Computed values

Compound	Space group	Case	Functional	Result
InFeGa intermetallic	Cmcm	-	GGA-PBEsol	volume per atom 16.7 Å3/atom
TiTa3	P4/mmm	neutral Ta vacancy (next to 8 Ta), 32-atom cell	r2SCAN+SOC	electronic DOS in a window of about ±0.4 eV centered on the Fermi energy 1.356 states/eV per atom